According to LDA, trigonal GaSb2BAs4 (space group P3m1) (lattice fixed to that of GaAl2BAs4) has a N(E) within ~0.2 eV of E_F of 0.439 states/eV per atom.